Simulation summary

At the PBEsol level, PtCrO2 [C2/m, no. 12] shows a mean atomic volume of 10.7 A^3/atom.